First-principles data

Crystal & Method & net spin moment [Bohr magnetons per atom] \\
\hline
calcite-type aluminum orthoborate & hybrid DFT (HSE06) & 0.00 \\